First-principles data

* orthorhombic MoGe2, r²SCAN geometry, b < a < c setting: r2SCAN + Boltzmann transport with a constant mean free path (remark: not checked against measurements) three-axis average of the transverse orbital MR at a field-mean free path product of 100 T nm 3.0 %, three-axis average of the transverse orbital MR at a field-mean free path product of 1000 T nm 97 %, ordinary (orbital) longitudinal magnetoresistance averaged over three axes at a field–mean-free-path product of 100 T nm 1.1 %, ordinary (orbital) longitudinal magnetoresistance averaged over three axes at a field–mean-free-path product of 1000 T nm 15 %
* HfCo6Ge6 (P6/mmm), r2SCAN structure: r2SCAN+SOC + Boltzmann transport with a constant mean free path (remark: not checked against measurements) three-axis average of the transverse orbital MR at a field-mean free path product of 100 T nm 1.7 %, three-axis average of the transverse orbital MR at a field-mean free path product of 1000 T nm 45 %, ordinary (orbital) longitudinal magnetoresistance averaged over three axes at a field–mean-free-path product of 100 T nm 0.56 %, ordinary (orbital) longitudinal magnetoresistance averaged over three axes at a field–mean-free-path product of 1000 T nm 14 %
* LaNiZn (P-62m, hexagonal), at the r2SCAN equilibrium geometry: r2SCAN+SOC + Boltzmann transport with a constant mean free path (remark: not checked against measurements) three-axis average of the transverse orbital MR at a field-mean free path product of 100 T nm 2.8 %, three-axis average of the transverse orbital MR at a field-mean free path product of 1000 T nm 55 %, ordinary (orbital) longitudinal magnetoresistance averaged over three axes at a field–mean-free-path product of 100 T nm 1.5 %, ordinary (orbital) longitudinal magnetoresistance averaged over three axes at a field–mean-free-path product of 1000 T nm 25 %
* CaAuSn (Imm2, orthorhombic), r2SCAN-optimized geometry with lattice parameters a < b < c: r2SCAN+SOC + Boltzmann transport with a constant mean free path (remark: not checked against measurements) three-axis average of the transverse orbital MR at a field-mean free path product of 100 T nm 1.3 %, three-axis average of the transverse orbital MR at a field-mean free path product of 1000 T nm 34 %, ordinary (orbital) longitudinal magnetoresistance averaged over three axes at a field–mean-free-path product of 100 T nm 0.34 %, ordinary (orbital) longitudinal magnetoresistance averaged over three axes at a field–mean-free-path product of 1000 T nm 6.3 %
* HfIr3 (Pm-3m), r2SCAN structure: r2SCAN + Boltzmann transport with a constant mean free path (remark: not checked against measurements) three-axis average of the transverse orbital MR at a field-mean free path product of 100 T nm 0.87 %, three-axis average of the transverse orbital MR at a field-mean free path product of 1000 T nm 29 %, ordinary (orbital) longitudinal magnetoresistance averaged over three axes at a field–mean-free-path product of 100 T nm 0.39 %, ordinary (orbital) longitudinal magnetoresistance averaged over three axes at a field–mean-free-path product of 1000 T nm 7.4 %
* ReGe2 (C2/m, monoclinic), relaxed using the r2SCAN functional, b the shortest axis and a the longest: r2SCAN+SOC + Boltzmann transport with a constant mean free path (remark: not checked against measurements) three-axis average of the transverse orbital MR at a field-mean free path product of 100 T nm 1.6 %, three-axis average of the transverse orbital MR at a field-mean free path product of 1000 T nm 65 %, ordinary (orbital) longitudinal magnetoresistance averaged over three axes at a field–mean-free-path product of 100 T nm 0.47 %, ordinary (orbital) longitudinal magnetoresistance averaged over three axes at a field–mean-free-path product of 1000 T nm 11 %
* SnNb3S6 (P6322, hexagonal), at the r2SCAN equilibrium geometry: r2SCAN+SOC + Boltzmann transport with a constant mean free path (remark: not checked against measurements) three-axis average of the transverse orbital MR at a field-mean free path product of 100 T nm 1.1 %, three-axis average of the transverse orbital MR at a field-mean free path product of 1000 T nm 52 %, ordinary (orbital) longitudinal magnetoresistance averaged over three axes at a field–mean-free-path product of 100 T nm 0.022 %, ordinary (orbital) longitudinal magnetoresistance averaged over three axes at a field–mean-free-path product of 1000 T nm 0.24 %
* CsCl-type RuSi, at the r2SCAN equilibrium geometry: LAK + Boltzmann transport with a constant mean free path (remark: not checked against measurements) three-axis average of the transverse orbital MR at a field-mean free path product of 100 T nm 1.9 %, three-axis average of the transverse orbital MR at a field-mean free path product of 1000 T nm 45 %, ordinary (orbital) longitudinal magnetoresistance averaged over three axes at a field–mean-free-path product of 100 T nm 1.5 %, ordinary (orbital) longitudinal magnetoresistance averaged over three axes at a field–mean-free-path product of 1000 T nm 20 %
* Ca2Pd3Sb4 (I4/mmm), r2SCAN structure: PBEsol + Boltzmann transport with a constant mean free path (remark: not checked against measurements) three-axis average of the transverse orbital MR at a field-mean free path product of 100 T nm 4.9 %, three-axis average of the transverse orbital MR at a field-mean free path product of 1000 T nm 84 %, ordinary (orbital) longitudinal magnetoresistance averaged over three axes at a field–mean-free-path product of 100 T nm 1.6 %, ordinary (orbital) longitudinal magnetoresistance averaged over three axes at a field–mean-free-path product of 1000 T nm 16 %
* Pt5TlAs (P4/mmm), r2SCAN structure: r2SCAN + Boltzmann transport with a constant mean free path (remark: not checked against measurements) three-axis average of the transverse orbital MR at a field-mean free path product of 100 T nm 1.5 %, three-axis average of the transverse orbital MR at a field-mean free path product of 1000 T nm 46 %, ordinary (orbital) longitudinal magnetoresistance averaged over three axes at a field–mean-free-path product of 100 T nm 0.37 %, ordinary (orbital) longitudinal magnetoresistance averaged over three axes at a field–mean-free-path product of 1000 T nm 10 %
* CaSb2 (P21/m, monoclinic), r²SCAN geometry, b < a < c setting: r2SCAN + Boltzmann transport with a constant mean free path (remark: not checked against measurements; without dispersion, so weakly bound layers or chains may lie too far apart) three-axis average of the transverse orbital MR at a field-mean free path product of 100 T nm 3.5 %, three-axis average of the transverse orbital MR at a field-mean free path product of 1000 T nm 94 %, ordinary (orbital) longitudinal magnetoresistance averaged over three axes at a field–mean-free-path product of 100 T nm 1.3 %, ordinary (orbital) longitudinal magnetoresistance averaged over three axes at a field–mean-free-path product of 1000 T nm 23 %
* BaAl2Ge2 (Pnma, orthorhombic), r²SCAN geometry, b < a < c setting: PBEsol + Boltzmann transport with a constant mean free path (remark: not checked against measurements) three-axis average of the transverse orbital MR at a field-mean free path product of 100 T nm 3.4 %, three-axis average of the transverse orbital MR at a field-mean free path product of 1000 T nm 160 %, ordinary (orbital) longitudinal magnetoresistance averaged over three axes at a field–mean-free-path product of 100 T nm 1.1 %, ordinary (orbital) longitudinal magnetoresistance averaged over three axes at a field–mean-free-path product of 1000 T nm 19 %
* LuB2C2 (P4/mbm), r2SCAN structure: HSE06 + Boltzmann transport with a constant mean free path (remark: not checked against measurements) three-axis average of the transverse orbital MR at a field-mean free path product of 100 T nm 0.71 %, three-axis average of the transverse orbital MR at a field-mean free path product of 1000 T nm 19 %, ordinary (orbital) longitudinal magnetoresistance averaged over three axes at a field–mean-free-path product of 100 T nm 0.25 %, ordinary (orbital) longitudinal magnetoresistance averaged over three axes at a field–mean-free-path product of 1000 T nm 8.5 %
* LaNiGa2 (Cmmm, orthorhombic), relaxed using the r2SCAN functional, a the shortest axis and b the longest: LAK + Boltzmann transport with a constant mean free path (remark: not checked against measurements) three-axis average of the transverse orbital MR at a field-mean free path product of 100 T nm 2.3 %, three-axis average of the transverse orbital MR at a field-mean free path product of 1000 T nm 54 %, ordinary (orbital) longitudinal magnetoresistance averaged over three axes at a field–mean-free-path product of 100 T nm 1.3 %, ordinary (orbital) longitudinal magnetoresistance averaged over three axes at a field–mean-free-path product of 1000 T nm 26 %
* LuNi4As2 (P42/mnm, tetragonal), at the r2SCAN equilibrium geometry: HSE06 + Boltzmann transport with a constant mean free path (remark: not checked against measurements) three-axis average of the transverse orbital MR at a field-mean free path product of 100 T nm 3.8 %, three-axis average of the transverse orbital MR at a field-mean free path product of 1000 T nm 63 %, ordinary (orbital) longitudinal magnetoresistance averaged over three axes at a field–mean-free-path product of 100 T nm 1.6 %, ordinary (orbital) longitudinal magnetoresistance averaged over three axes at a field–mean-free-path product of 1000 T nm 23 %
* CaZn2 (P63/mmc, hexagonal), at the r2SCAN equilibrium geometry: r2SCAN + Boltzmann transport with a constant mean free path (remark: not checked against measurements) three-axis average of the transverse orbital MR at a field-mean free path product of 100 T nm 2.5 %, three-axis average of the transverse orbital MR at a field-mean free path product of 1000 T nm 54 %, ordinary (orbital) longitudinal magnetoresistance averaged over three axes at a field–mean-free-path product of 100 T nm 1.0 %, ordinary (orbital) longitudinal magnetoresistance averaged over three axes at a field–mean-free-path product of 1000 T nm 15 %
* Y2Ni2Sn (Immm, orthorhombic), r2SCAN-optimized geometry with lattice parameters a < b < c: HSE06 + Boltzmann transport with a constant mean free path (remark: not checked against measurements) three-axis average of the transverse orbital MR at a field-mean free path product of 100 T nm 1.8 %, three-axis average of the transverse orbital MR at a field-mean free path product of 1000 T nm 54 %, ordinary (orbital) longitudinal magnetoresistance averaged over three axes at a field–mean-free-path product of 100 T nm 0.67 %, ordinary (orbital) longitudinal magnetoresistance averaged over three axes at a field–mean-free-path product of 1000 T nm 14 %
* Heusler Cu2TiIn (Fm-3m, cubic), at the r2SCAN equilibrium geometry: r2SCAN+SOC + Boltzmann transport with a constant mean free path (remark: not checked against measurements) three-axis average of the transverse orbital MR at a field-mean free path product of 100 T nm 0.18 %, three-axis average of the transverse orbital MR at a field-mean free path product of 1000 T nm 9.8 %, ordinary (orbital) longitudinal magnetoresistance averaged over three axes at a field–mean-free-path product of 100 T nm 0.26 %, ordinary (orbital) longitudinal magnetoresistance averaged over three axes at a field–mean-free-path product of 1000 T nm 13 %
* ZrRhSn (P-62m, hexagonal), at the r2SCAN equilibrium geometry: r2SCAN+SOC + Boltzmann transport with a constant mean free path (remark: not checked against measurements) three-axis average of the transverse orbital MR at a field-mean free path product of 100 T nm 0.68 %, three-axis average of the transverse orbital MR at a field-mean free path product of 1000 T nm 30 %, ordinary (orbital) longitudinal magnetoresistance averaged over three axes at a field–mean-free-path product of 100 T nm 0.37 %, ordinary (orbital) longitudinal magnetoresistance averaged over three axes at a field–mean-free-path product of 1000 T nm 11 %
* RhHg2 (P4/mmm, tetragonal), at the r2SCAN equilibrium geometry: r2SCAN+SOC + Boltzmann transport with a constant mean free path (remark: not checked against measurements) three-axis average of the transverse orbital MR at a field-mean free path product of 100 T nm 0.74 %, three-axis average of the transverse orbital MR at a field-mean free path product of 1000 T nm 21 %, ordinary (orbital) longitudinal magnetoresistance averaged over three axes at a field–mean-free-path product of 100 T nm 0.20 %, ordinary (orbital) longitudinal magnetoresistance averaged over three axes at a field–mean-free-path product of 1000 T nm 6.9 %
* δ-ZrH2 (Fm-3m), r2SCAN structure: r2SCAN + Boltzmann transport with a constant mean free path (remark: not checked against measurements; the lattice has imaginary phonons at 295 K in one or more functionals) three-axis average of the transverse orbital MR at a field-mean free path product of 100 T nm 0.53 %, three-axis average of the transverse orbital MR at a field-mean free path product of 1000 T nm 29 %, ordinary (orbital) longitudinal magnetoresistance averaged over three axes at a field–mean-free-path product of 100 T nm 0.36 %, ordinary (orbital) longitudinal magnetoresistance averaged over three axes at a field–mean-free-path product of 1000 T nm 13 %
* ZrPtGa (P-62c, hexagonal), at the r2SCAN equilibrium geometry: LAK + Boltzmann transport with a constant mean free path (remark: not checked against measurements) three-axis average of the transverse orbital MR at a field-mean free path product of 100 T nm 1.7 %, three-axis average of the transverse orbital MR at a field-mean free path product of 1000 T nm 60 %, ordinary (orbital) longitudinal magnetoresistance averaged over three axes at a field–mean-free-path product of 100 T nm 0.71 %, ordinary (orbital) longitudinal magnetoresistance averaged over three axes at a field–mean-free-path product of 1000 T nm 19 %
* Li2CdSn (Fm-3m, cubic), at the r2SCAN equilibrium geometry: r2SCAN+SOC + Boltzmann transport with a constant mean free path (remark: not checked against measurements; the lattice has imaginary phonons at 295 K in one or more functionals) three-axis average of the transverse orbital MR at a field-mean free path product of 100 T nm 0.92 %, three-axis average of the transverse orbital MR at a field-mean free path product of 1000 T nm 30 %, ordinary (orbital) longitudinal magnetoresistance averaged over three axes at a field–mean-free-path product of 100 T nm 0.47 %, ordinary (orbital) longitudinal magnetoresistance averaged over three axes at a field–mean-free-path product of 1000 T nm 9.8 %
* PdGa5 (I4/mcm), r2SCAN structure: r2SCAN+SOC + Boltzmann transport with a constant mean free path (remark: not checked against measurements) three-axis average of the transverse orbital MR at a field-mean free path product of 100 T nm 4.0 %, three-axis average of the transverse orbital MR at a field-mean free path product of 1000 T nm 110 %, ordinary (orbital) longitudinal magnetoresistance averaged over three axes at a field–mean-free-path product of 100 T nm 1.8 %, ordinary (orbital) longitudinal magnetoresistance averaged over three axes at a field–mean-free-path product of 1000 T nm 28 %
* Rb5Cd2Tl11 (Amm2), r2SCAN structure, axes a < c < b: HSE06 + Boltzmann transport with a constant mean free path (remark: not checked against measurements; it may really have a gap in this method) three-axis average of the transverse orbital MR at a field-mean free path product of 100 T nm 5.5 %, three-axis average of the transverse orbital MR at a field-mean free path product of 1000 T nm 120 %, ordinary (orbital) longitudinal magnetoresistance averaged over three axes at a field–mean-free-path product of 100 T nm 4.0 %, ordinary (orbital) longitudinal magnetoresistance averaged over three axes at a field–mean-free-path product of 1000 T nm 37 %
* Li2IrIn (F-43m, cubic), at the r2SCAN equilibrium geometry: PBEsol + Boltzmann transport with a constant mean free path (remark: not checked against measurements) three-axis average of the transverse orbital MR at a field-mean free path product of 100 T nm 0.55 %, three-axis average of the transverse orbital MR at a field-mean free path product of 1000 T nm 20 %, ordinary (orbital) longitudinal magnetoresistance averaged over three axes at a field–mean-free-path product of 100 T nm 0.24 %, ordinary (orbital) longitudinal magnetoresistance averaged over three axes at a field–mean-free-path product of 1000 T nm 5.4 %
* CaPd2Ge2 (I4/mmm, tetragonal), at the r2SCAN equilibrium geometry: r2SCAN+SOC + Boltzmann transport with a constant mean free path (remark: not checked against measurements) three-axis average of the transverse orbital MR at a field-mean free path product of 100 T nm 1.1 %, three-axis average of the transverse orbital MR at a field-mean free path product of 1000 T nm 34 %, ordinary (orbital) longitudinal magnetoresistance averaged over three axes at a field–mean-free-path product of 100 T nm 0.58 %, ordinary (orbital) longitudinal magnetoresistance averaged over three axes at a field–mean-free-path product of 1000 T nm 17 %
* Sr5Sn3 (I4/mcm, tetragonal), at the r2SCAN equilibrium geometry: HSE06 + Boltzmann transport with a constant mean free path (remark: not checked against measurements; the structure isn't fully relaxed; its Fermi surface is small, so slight doping could change this greatly) three-axis average of the transverse orbital MR at a field-mean free path product of 100 T nm 3.9 %, three-axis average of the transverse orbital MR at a field-mean free path product of 1000 T nm 150 %, ordinary (orbital) longitudinal magnetoresistance averaged over three axes at a field–mean-free-path product of 100 T nm 0.59 %, ordinary (orbital) longitudinal magnetoresistance averaged over three axes at a field–mean-free-path product of 1000 T nm 6.4 %
* BaAu2 (P6/mmm), r2SCAN structure: HSE06 + Boltzmann transport with a constant mean free path (remark: not checked against measurements) three-axis average of the transverse orbital MR at a field-mean free path product of 100 T nm 1.2 %, three-axis average of the transverse orbital MR at a field-mean free path product of 1000 T nm 42 %, ordinary (orbital) longitudinal magnetoresistance averaged over three axes at a field–mean-free-path product of 100 T nm 0.79 %, ordinary (orbital) longitudinal magnetoresistance averaged over three axes at a field–mean-free-path product of 1000 T nm 12 %
* HfOsGe (P-62m, hexagonal), at the r2SCAN equilibrium geometry: LAK + Boltzmann transport with a constant mean free path (remark: not checked against measurements) three-axis average of the transverse orbital MR at a field-mean free path product of 100 T nm 1.2 %, three-axis average of the transverse orbital MR at a field-mean free path product of 1000 T nm 48 %, ordinary (orbital) longitudinal magnetoresistance averaged over three axes at a field–mean-free-path product of 100 T nm 0.51 %, ordinary (orbital) longitudinal magnetoresistance averaged over three axes at a field–mean-free-path product of 1000 T nm 11 %
* D024 ZrPt3, at the r2SCAN equilibrium geometry: HSE06 + Boltzmann transport with a constant mean free path (remark: not checked against measurements) three-axis average of the transverse orbital MR at a field-mean free path product of 100 T nm 1.4 %, three-axis average of the transverse orbital MR at a field-mean free path product of 1000 T nm 63 %, ordinary (orbital) longitudinal magnetoresistance averaged over three axes at a field–mean-free-path product of 100 T nm 0.27 %, ordinary (orbital) longitudinal magnetoresistance averaged over three axes at a field–mean-free-path product of 1000 T nm 5.4 %
* HfIrGe (Pnma, orthorhombic), r²SCAN geometry, b < a < c setting: PBEsol + Boltzmann transport with a constant mean free path (remark: not checked against measurements) three-axis average of the transverse orbital MR at a field-mean free path product of 100 T nm 1.0 %, three-axis average of the transverse orbital MR at a field-mean free path product of 1000 T nm 34 %, ordinary (orbital) longitudinal magnetoresistance averaged over three axes at a field–mean-free-path product of 100 T nm 0.76 %, ordinary (orbital) longitudinal magnetoresistance averaged over three axes at a field–mean-free-path product of 1000 T nm 19 %